Calculated properties

When the gas-phase protolysis MoO2(CH3O)Br + CH3OH → MoO2(CH3O)2 + HBr is calculated with ωB97X-D3(BJ), the Mo–Br bond distance (reacting bond, first reactant) is 2.41 Å, the MBO of the reacting Mo–Br bond in reactant 1 is 0.97, the first reactant's Hirshfeld charge on molybdenum is 0.91 e, the H–O interatomic distance for the bond undergoing reaction in the second reactant is 0.96 Å and the Mayer bond order (MBO) of the reactive H–O bond in the second reactant is 0.98.
When a ligand-exchange intermediate for MoBr4(g) + BCl3(g) → MoBr3Cl(g) + BBrCl2(g) (2S + 1 = 3, old and new bonds coexisting) is calculated with ωB97X-D3(BJ), the length of the Mo–Br bond that is cleaved in the reaction is 2.45 Å, the Mayer bond order of the Mo–Br bond broken in the reaction is 0.87, the length of the B–Cl bond that is cleaved in the reaction is 1.86 Å, the Mayer bond order of the B–Cl bond broken in the reaction is 0.93, the Mo-Cl internuclear distance for the bond formed in going from reactants to products is 2.58 Å and the Mo-Cl Mayer bond order (bond formed by the reaction) is 0.47.
We ran ωB97X-D3(BJ) on the reactant complex of the gas-phase insertion MoBr4 + SiF2 → Mo(SiBrF2)Br3 (triplet) and found that its length of the Mo–Br bond that is cleaved in the reaction is 2.43 Å, its Mayer bond order of the Mo–Br bond broken in the reaction is 0.91, its Mo-Si internuclear distance for the bond formed in going from reactants to products is 3.43 Å, its Mo-Si Mayer bond order (bond formed by the reaction) is 0.05, its Si-Br internuclear distance for the bond formed in going from reactants to products is 2.78 Å and its Si-Br Mayer bond order (bond formed by the reaction) is 0.34.